Calculated properties

Within MACE-MPA-0 (machine-learned potential), Pb₂Sn₂SeTe₃ (R3m, no. 160) (-0.5% biaxial strain parallel to (0001)) is found to have a strain energy per atom of 0.264 meV atom⁻¹ and an average in-plane stress (tensile positive) of -0.255 GPa.

Mg2Pb3S5 (R-3m) (+1% uniaxial strain along [1-100]) was studied in LDA, where its strain energy per atom equals 0.569 meV atom⁻¹ and its stress along the uniaxial loading direction (positive for tension) equals 0.801 GPa.

Within GGA-PBEsol, MgPbSn2Te4 (P2/m) (+3% biaxial strain in the (001) plane) is found to have a strain energy per atom of 9.807 meV atom⁻¹ and an average in-plane stress (tensile positive) of 1.704 GPa.

ZnHgTi2O6 (R3) (+2.4% uniaxial strain along [0001], other dimensions held) was studied in r²SCAN, where its strain energy per atom equals 4.084 meV atom⁻¹ and its stress along the uniaxial loading direction (positive for tension) equals 4.732 GPa.

YVO4 (I41/amd) (+1.5% shear strain between [001] and [100]) was studied in r²SCAN+D3(BJ), where its strain energy per atom equals 0.460 meV atom⁻¹ and its shear stress equals 0.744 GPa.

Ga₂NAs (P4̄m2, no. 115) (strained +4.5% in shear between [110] and [001]) was studied in PET-OMat-S (machine-learned potential), where its strain energy per atom equals 6.601 meV atom⁻¹ and its shear stress equals 2.609 GPa.

BaCaS₂ (R3̄m, no. 166) (+0.8% biaxial strain parallel to (0001)) was studied in r²SCAN, where its strain energy per atom equals 0.979 meV atom⁻¹ and its average in-plane stress (tensile positive) equals 0.698 GPa.

hexagonal CdTe ((112̄0) biaxial strain, ε_∥ = +3%, ε_⊥ = 0) was studied in PBEsol+D3(BJ), where its strain energy per atom equals 18.55 meV atom⁻¹ and its average in-plane stress (tensile positive) equals 2.763 GPa.

Within CHGNet 0.3.0 (machine-learned potential), rocksalt HfN (Fm3̄m, no. 225) (uniaxial [111] strain of +1.6%) is found to have a strain energy per atom of 1.018 meV atom⁻¹ and a stress along the uniaxial loading direction (positive for tension) of 1.711 GPa.

Within r²SCAN, InGa₅As₆ (P31m, no. 157) (uniaxial [112̄0] strain of -3%) is found to have a strain energy per atom of 7.730 meV atom⁻¹ and a stress along the uniaxial loading direction (positive for tension) of -3.477 GPa.

Within LDA, Ga3AlSb4 (Amm2) (+2.4% uniaxial strain along [001]) is found to have a strain energy per atom of 3.228 meV atom⁻¹ and a stress along the uniaxial loading direction (positive for tension) of 1.575 GPa.

Ba₂SrCl₆ (P6̄2m, no. 189) (strained +4.5% in shear between [11̄00] and [0001]) was studied in PET-OMAD-S+D3(BJ) (machine-learned potential), where its strain energy per atom equals 3.720 meV atom⁻¹ and its shear stress equals 1.028 GPa.

Within GGA-PBEsol, rhombohedral Sb (-1% biaxial strain parallel to (112̄0)) is found to have a strain energy per atom of 1.727 meV atom⁻¹ and an average in-plane stress (tensile positive) of -0.916 GPa.

IrIn₆ (P4/mmm, no. 123) (-3% biaxial strain parallel to (110)) was studied in GGA-PBEsol (remark: doubtful), where its strain energy per atom equals 7.977 meV atom⁻¹.

Within PET-OMAD-S+D3(BJ) (machine-learned potential), CuHg2GaTe3S (Cm) (+3.6% biaxial strain in the (001) plane, other dimensions held) is found to have a strain energy per atom of 22.83 meV atom⁻¹ and an average in-plane stress (tensile positive) of 3.469 GPa.

Sn₄SSeTe₂ (R3m, no. 160) (+2.4% biaxial strain parallel to (112̄0)) was studied in r²SCAN (remark: doubtful: the cells may differ in a second way, such as a distortion that only some of them made, so their differences needn't come from the stated change), where its strain energy per atom equals 6.265 meV atom⁻¹.

Nb (Im-3m) (-0.75% uniaxial strain along [001]) was studied in GFN1-xTB (tight binding), where its strain energy per atom equals 0.163 meV atom⁻¹ and its stress along the uniaxial loading direction (positive for tension) equals -0.644 GPa.

hcp Al (P6₃/mmc, no. 194) (strained +3.6% in shear between [11̄00] and [0001]) was studied in HSE (remark: doubtful), where its strain energy per atom equals 1.381 meV atom⁻¹.

YCoAl₅ (P4/mmm, no. 123) (uniaxial [100] strain of +3%) was studied in MACE-MPA-0 (machine-learned potential), where its strain energy per atom equals 8.517 meV atom⁻¹ and its stress along the uniaxial loading direction (positive for tension) equals 5.235 GPa.

Cd₃ZnO₄ (Pm, no. 6) (strained +1.8% in shear between [001] and [010]) was studied in r²SCAN, where its strain energy per atom equals 0.279 meV atom⁻¹ and its shear stress equals 0.331 GPa.

Al₃PSb₂ (Imm2, no. 44) (+4.5% biaxial strain parallel to (001)) was studied in PET-OMat-S (machine-learned potential), where its strain energy per atom equals 27.51 meV atom⁻¹ and its average in-plane stress (tensile positive) equals 3.488 GPa.

Within BEEF-vdW, Mg₂AgZn₂Hg (C2/m, no. 12) (+1.5% biaxial strain parallel to (001)) (remark: doubtful) is found to have a strain energy per atom of 3.093 meV atom⁻¹.

ilmenite-type ZnSnO₃ (R3̄, no. 148) (+1.5% biaxial strain parallel to (0001)) was studied in r²SCAN, where its strain energy per atom equals 5.909 meV atom⁻¹ and its average in-plane stress (tensile positive) equals 5.471 GPa.

SrAg₂PbCl₆ (R3̄, no. 148) (uniaxial [11̄00] strain of +1.5%) was studied in LDA, where its strain energy per atom equals 0.196 meV atom⁻¹ and its stress along the uniaxial loading direction (positive for tension) equals 0.164 GPa.

Within rSCAN, Al2Se2Te (I41md) (-4.5% uniaxial strain along [100]) is found to have a strain energy per atom of 11.91 meV atom⁻¹ and a stress along the uniaxial loading direction (positive for tension) of -2.889 GPa.

Ge₇Si₃ (R3m, no. 160) (+1.6% biaxial strain parallel to (112̄0)) was studied in Tersoff (force field), where its strain energy per atom equals 6.215 meV atom⁻¹ and its average in-plane stress (tensile positive) equals 2.780 GPa.

Within GFN1-xTB (tight binding), SnGeSi (C2/m) (-0.8% biaxial strain in the (100) plane) is found to have a strain energy per atom of 1.248 meV atom⁻¹ and an average in-plane stress (tensile positive) of -0.964 GPa.

Within PET-OMat-S (machine-learned potential), Sc₂Se₂Te (Immm, no. 71) (+1% biaxial strain parallel to (100)) is found to have a strain energy per atom of 1.687 meV atom⁻¹ and an average in-plane stress (tensile positive) of 0.967 GPa.

GeSi₉C₂ (Pmm2, no. 25) (+2.4% strain along [100], no Poisson relaxation) was studied in HSE, where its strain energy per atom equals 6.833 meV atom⁻¹ and its stress along the uniaxial loading direction (positive for tension) equals 5.389 GPa.

ZrTiTa₂Mo₆ (Amm2, no. 38) ((001) biaxial strain, ε_∥ = -1.5%, ε_⊥ = 0) was studied in EAM (force field), where its strain energy per atom equals 12.33 meV atom⁻¹ and its average in-plane stress (tensile positive) equals -8.222 GPa.

t-LaNbO₄ (-0.8% biaxial strain parallel to (001)) was studied in r²SCAN+SOC, where its strain energy per atom equals 1.452 meV atom⁻¹ and its average in-plane stress (tensile positive) equals -2.072 GPa.

cotunnite HfO2 (Pnma) (-1% uniaxial strain along [010]) was studied in GGA-PBEsol, where its strain energy per atom equals 0.883 meV atom⁻¹ and its stress along the uniaxial loading direction (positive for tension) equals -2.910 GPa.